phonons at Γ and the response to a field (r²SCAN) gives Y2ScN3 (space group #164) (temperature: 300, bands: hse06, carriers: electrons, doping: 19) a static dielectric constant ε_s (AMSET input) of 69.4 and an effective polar optical phonon energy of 71 meV.
HSE06 predicts that CdZr2O5 (space group #63) has a net magnetic moment μ of 0.00 μB/atom.
r²SCAN+rVV10 gives AgInSiTe4 (space group #82) (temperature: 300) a κ_L along c at 300 K (r2SCAN-BTE) of 2.24 W m-1 K-1.
a fit to the RPA's screening (on r²SCAN's bands) predicts that Gd2S3-type Sc2O3 (space group #62) has a range-separation parameter of 1.49 Å⁻¹.
r2SCAN predicts that Sc3IrAg2 (space group #65) has a B_0 of 108 GPa.
PBEsol gives Hf3B3C (space group #63) a mass per unit volume of 12.10 g/cm^3, an energy relative to competing phases of 42 meV per atom and a DOS(E_F) of 0.26 per eV per atom.
LDA predicts that the (10-17) facet of pilsenite (Bi4Te3) (space group #166) has a surface formation energy of 0.39 J m-2.
r²SCAN, calibrated predicts that pyrite-type AuSb2 has a ¹²¹Sb Mössbauer isomer shift of -2.21 mm/s.
r2SCAN gives LaCrTeO6 (space group #163) a B_0 of 147 GPa.
the Boltzmann equation for a metal (on r²SCAN's electron-phonon coupling, with PBEsol's spin-orbit correction) gives MgSn2Sb2 (space group #36) a r2SCAN electron mean free path at 300 K, including any spin-orbit correction of 4.3 nm, an intrinsic (phonon-limited) resistivity ρ_e-ph at T = 300 K (r²SCAN plus SOC correction, if any) of 199.86 μΩ cm, an electrical resistivity of a square nanowire 8 nm wide at 300 K (r2SCAN, with any SOC correction) of 172.3 μΩ cm, a τ_Drude (300 K, r2SCAN, SOC-corrected where applicable) of 7.5 fs, a resistivity anisotropy ρ_max/ρ_min of 3.59 and a lowest principal resistivity ρ_min at 300 K (phonon scattering only) of 127.95 μΩ cm.
r2SCAN gives Ti4CN3 (space group Cmmm) a B_0 of 289 GPa.
r2SCAN gives Mg3ZrIr4 (space group #123) a mass per unit volume of 12.52 g/cm^3, an energy relative to competing phases of 7 meV per atom, an atomisation energy per atom of 5.53 eV per atom and a DOS(E_F) of 0.32 per eV per atom.
anisotropic Eliashberg theory in r²SCAN gives Sc6GeS3 (space group #12) a r2SCAN superconducting critical temperature from the anisotropic Eliashberg equations of 0.0 K.
r2SCAN predicts that BeSnAsP (space group #9) has a mass per unit volume of 4.61 g/cm^3, an energy relative to competing phases of 5 meV per atom and an atomisation energy per atom of 3.59 eV per atom.
strained cells' levels (r²SCAN, without spin-orbit coupling) predicts that Si3As4 (space group #215) has an electron deformation potential of 2.0 eV.
r2SCAN gives Er11Ir4Tl9 (120) (space group #65) a workfunction of 3.54 eV.
r2SCAN predicts that Y6C3Te2 (10-17) (space group #166) has a surface formation energy of 0.97 J m-2.
r²SCANh predicts that ordered ZnTe0.2Se0.8 (space group #119) has a formation energy from the elements of -0.83 eV per atom.
r2SCAN gives Y2MgS3 (space group #164) a cell volume per atom of 20.1 Å³ per atom.
r2SCAN gives the (110) surface of Mg2MnPd6 (space group P42/mnm) a surface formation energy of 1.51 J m-2.
derived from AMSET without the carriers' screening of phonons (r²SCAN's bands fitted to HSE06's, with spin-orbit coupling), and from the phonons' Boltzmann equation (r²SCAN) gives CuZn3InS5 (space group #1) a ZT_max (n-type, T = 600 K, κ_ph scaled from 300 K) of 0.046.
r2SCAN gives Cs2CuO2 (space group I4/mmm) an electric field gradient V_zz at the O site of 1.08 10²¹ V/m², a η_Q(O) of 0.00 and a C_Q(¹⁷O) of 0.667 MHz.
PBEsol, with HSE06's band energies gives MgSnP2 (space group #122) a p-type weighted mobility μ_p(m_d*/m_0)^(3/2) of 74 cm²/(V s) and a hole mobility perpendicular to the c axis in a tetragonal, trigonal or hexagonal crystal of 120 cm²/(V s).
GW (G0W0@r²SCAN) gives Dy2(CN2)3 (space group C2/m) (start: r²SCAN) (remark: 4f levels left out) a calculated E_gap of 4.39 eV.